## W₂V₃Nb₂ in C2/m, monoclinic
r2SCAN results
mean atoms-in-molecules (AIM) basin volume for Nb: 17.0 Å^3
mean atoms-in-molecules (AIM) basin volume for V: 11.8 Å^3
mean atoms-in-molecules (AIM) basin volume for W: 19.1 Å^3

## beta-LiPb in Pm-3m
r2SCAN results
mean atoms-in-molecules (AIM) basin volume for Li: 4.0 Å^3
mean atoms-in-molecules (AIM) basin volume for Pb: 40.4 Å^3

## GaPd₂Sc₃ in P4/mmm, tetragonal
r2SCAN results
mean atoms-in-molecules (AIM) basin volume for Sc: 11.3 Å^3
mean atoms-in-molecules (AIM) basin volume for Pd: 25.2 Å^3
mean atoms-in-molecules (AIM) basin volume for Ga: 24.9 Å^3

## CuIr₅Sc₆ in Cmmm, orthorhombic
r2SCAN results
mean atoms-in-molecules (AIM) basin volume for Sc: 9.7 Å^3
mean atoms-in-molecules (AIM) basin volume for Ir: 24.7 Å^3
mean atoms-in-molecules (AIM) basin volume for Cu: 17.5 Å^3

## Ba4GaN in C2/m
r2SCAN+rVV10 results
mean atoms-in-molecules (AIM) basin volume for Ba: 39.9 Å^3
mean atoms-in-molecules (AIM) basin volume for Ga: 43.7 Å^3
mean atoms-in-molecules (AIM) basin volume for N: 20.1 Å^3

## Ga₃Pt₇ in C2/m, monoclinic
r2SCAN results
mean atoms-in-molecules (AIM) basin volume for Pt: 17.1 Å^3
mean atoms-in-molecules (AIM) basin volume for Ga: 9.9 Å^3

## Pd₈Mn₂Te in C2/m, monoclinic
r2SCAN results
mean atoms-in-molecules (AIM) basin volume for Mn: 11.1 Å^3
mean atoms-in-molecules (AIM) basin volume for Pd: 16.3 Å^3
mean atoms-in-molecules (AIM) basin volume for Te: 18.6 Å^3

## Ba₃AsI₂ in C2/m, monoclinic
r2SCAN+rVV10 results
mean atoms-in-molecules (AIM) basin volume for Ba: 30.9 Å^3
mean atoms-in-molecules (AIM) basin volume for As: 47.9 Å^3
mean atoms-in-molecules (AIM) basin volume for I: 52.5 Å^3

## Hf3NbZn12 in P4/mmm
r2SCAN results
mean atoms-in-molecules (AIM) basin volume for Hf: 14.8 Å^3
mean atoms-in-molecules (AIM) basin volume for Nb: 15.8 Å^3
mean atoms-in-molecules (AIM) basin volume for Zn: 15.9 Å^3

## InAg₆Mg in Amm2, orthorhombic
r2SCAN results
mean atoms-in-molecules (AIM) basin volume for Mg: 6.4 Å^3
mean atoms-in-molecules (AIM) basin volume for Ag: 19.8 Å^3
mean atoms-in-molecules (AIM) basin volume for In: 17.9 Å^3

## LaAgTlCl₅ in C2/c, monoclinic
r2SCAN+rVV10 results
mean atoms-in-molecules (AIM) basin volume for Tl: 31.2 Å^3
mean atoms-in-molecules (AIM) basin volume for Ag: 22.8 Å^3
mean atoms-in-molecules (AIM) basin volume for La: 20.8 Å^3
mean atoms-in-molecules (AIM) basin volume for Cl: 32.8 Å^3

## Pt₃BaGeSb in Cmcm, orthorhombic
r2SCAN results
mean atoms-in-molecules (AIM) basin volume for Ba: 28.5 Å^3
mean atoms-in-molecules (AIM) basin volume for Pt: 28.1 Å^3
mean atoms-in-molecules (AIM) basin volume for Ge: 15.1 Å^3
mean atoms-in-molecules (AIM) basin volume for Sb: 22.5 Å^3

## RhRu₂YC in P4/mmm, tetragonal
r2SCAN results
mean atoms-in-molecules (AIM) basin volume for Y: 12.9 Å^3
mean atoms-in-molecules (AIM) basin volume for Ru: 16.7 Å^3
mean atoms-in-molecules (AIM) basin volume for Rh: 16.7 Å^3
mean atoms-in-molecules (AIM) basin volume for C: 7.9 Å^3

## CaLaRh2Al4 in Amm2
r2SCAN results
mean atoms-in-molecules (AIM) basin volume for Ca: 14.2 Å^3
mean atoms-in-molecules (AIM) basin volume for La: 23.1 Å^3
mean atoms-in-molecules (AIM) basin volume for Rh: 33.4 Å^3
mean atoms-in-molecules (AIM) basin volume for Al: 14.2 Å^3

## Sn₃Sc₇ in Immm, orthorhombic
r2SCAN results
mean atoms-in-molecules (AIM) basin volume for Sc: 15.7 Å^3
mean atoms-in-molecules (AIM) basin volume for Sn: 39.4 Å^3

## Ga₆Pt₈Rh in R3̄, rhombohedral
r2SCAN results
mean atoms-in-molecules (AIM) basin volume for Rh: 17.0 Å^3
mean atoms-in-molecules (AIM) basin volume for Pt: 19.8 Å^3
mean atoms-in-molecules (AIM) basin volume for Ga: 10.2 Å^3

## AlBiBa₂O₆ in Fm3̄m, cubic
r2SCAN results
mean atoms-in-molecules (AIM) basin volume for Ba: 20.9 Å^3
mean atoms-in-molecules (AIM) basin volume for Bi: 11.9 Å^3
mean atoms-in-molecules (AIM) basin volume for Al: 3.4 Å^3
mean atoms-in-molecules (AIM) basin volume for O: 12.9 Å^3

## PdAgSe₂ in R3m, rhombohedral
r2SCAN results
mean atoms-in-molecules (AIM) basin volume for Ag: 23.1 Å^3
mean atoms-in-molecules (AIM) basin volume for Pd: 16.1 Å^3
mean atoms-in-molecules (AIM) basin volume for Se: 23.6 Å^3

## monoclinic europium molybdate
r2SCAN results
mean atoms-in-molecules (AIM) basin volume for Eu: 14.7 Å^3
mean atoms-in-molecules (AIM) basin volume for Mo: 9.8 Å^3
mean atoms-in-molecules (AIM) basin volume for O: 14.6 Å^3

## NaMn2Cr3S8 in R3m
r2SCAN results
mean atoms-in-molecules (AIM) basin volume for Na: 8.8 Å^3
mean atoms-in-molecules (AIM) basin volume for Mn: 12.1 Å^3
mean atoms-in-molecules (AIM) basin volume for Cr: 9.9 Å^3
mean atoms-in-molecules (AIM) basin volume for S: 25.4 Å^3

## Zr2Cu3Zn in P63/mmc
r2SCAN results
mean atoms-in-molecules (AIM) basin volume for Zr: 15.9 Å^3
mean atoms-in-molecules (AIM) basin volume for Cu: 15.1 Å^3
mean atoms-in-molecules (AIM) basin volume for Zn: 15.2 Å^3

## Ga₄Pt₅Sr₂ in Fmmm, orthorhombic
r2SCAN results
mean atoms-in-molecules (AIM) basin volume for Sr: 18.4 Å^3
mean atoms-in-molecules (AIM) basin volume for Pt: 24.0 Å^3
mean atoms-in-molecules (AIM) basin volume for Ga: 14.8 Å^3

## Ni₈V₂As in C2/m, monoclinic
r2SCAN results
mean atoms-in-molecules (AIM) basin volume for V: 9.3 Å^3
mean atoms-in-molecules (AIM) basin volume for Ni: 11.2 Å^3
mean atoms-in-molecules (AIM) basin volume for As: 14.3 Å^3

## BaCaMg2Rh in P4/mmm
r2SCAN results
mean atoms-in-molecules (AIM) basin volume for Ba: 35.3 Å^3
mean atoms-in-molecules (AIM) basin volume for Ca: 17.7 Å^3
mean atoms-in-molecules (AIM) basin volume for Mg: 15.8 Å^3
mean atoms-in-molecules (AIM) basin volume for Rh: 63.5 Å^3

## Pt₃Y₂Si₅ in Ibam, orthorhombic
r2SCAN results
mean atoms-in-molecules (AIM) basin volume for Y: 14.8 Å^3
mean atoms-in-molecules (AIM) basin volume for Pt: 24.1 Å^3
mean atoms-in-molecules (AIM) basin volume for Si: 13.6 Å^3

## C₂₂H₁₆N₂O₂ in P1̄, triclinic
r2SCAN+rVV10 results
mean atoms-in-molecules (AIM) basin volume for C: 9.4 Å^3
mean atoms-in-molecules (AIM) basin volume for H: 6.1 Å^3
mean atoms-in-molecules (AIM) basin volume for O: 16.3 Å^3
mean atoms-in-molecules (AIM) basin volume for N: 12.8 Å^3

## Ru₂Nb₅Ta in I4/mmm, tetragonal
r2SCAN results
mean atoms-in-molecules (AIM) basin volume for Ta: 17.2 Å^3
mean atoms-in-molecules (AIM) basin volume for Nb: 15.3 Å^3
mean atoms-in-molecules (AIM) basin volume for Ru: 20.1 Å^3

## C₆H₉N₃O₂ in P2₁2₁2₁, orthorhombic
r2SCAN+rVV10 results
mean atoms-in-molecules (AIM) basin volume for C: 7.9 Å^3
mean atoms-in-molecules (AIM) basin volume for H: 4.5 Å^3
mean atoms-in-molecules (AIM) basin volume for O: 17.2 Å^3
mean atoms-in-molecules (AIM) basin volume for N: 14.4 Å^3

## NiZrBC in P4/nmm, tetragonal
r2SCAN results
mean atoms-in-molecules (AIM) basin volume for Zr: 11.7 Å^3
mean atoms-in-molecules (AIM) basin volume for Ni: 11.1 Å^3
mean atoms-in-molecules (AIM) basin volume for B: 6.4 Å^3
mean atoms-in-molecules (AIM) basin volume for C: 13.5 Å^3

## Pd₂GdSi₂ in I4/mmm, tetragonal
r2SCAN results
mean atoms-in-molecules (AIM) basin volume for Gd: 17.0 Å^3
mean atoms-in-molecules (AIM) basin volume for Pd: 18.8 Å^3
mean atoms-in-molecules (AIM) basin volume for Si: 15.7 Å^3

## Pd₈V₂Ta in C2/m, monoclinic
r2SCAN results
mean atoms-in-molecules (AIM) basin volume for Ta: 12.8 Å^3
mean atoms-in-molecules (AIM) basin volume for V: 10.4 Å^3
mean atoms-in-molecules (AIM) basin volume for Pd: 16.2 Å^3

## CrAg₂F₈ in P1̄, triclinic
r2SCAN results
mean atoms-in-molecules (AIM) basin volume for Ag: 15.2 Å^3
mean atoms-in-molecules (AIM) basin volume for Cr: 6.2 Å^3
mean atoms-in-molecules (AIM) basin volume for F: 12.9 Å^3